Calculated properties

formula; space group; system; theory; result
calcium lutetium aluminum oxide CaLuAlO4; Pnma, #62; (301) surface; r²SCAN; E_surf 1.31 J/m2
Rb3GdSc2O6; C2/m; -; r²SCAN; mean atomic volume 15.6 Å³ per atom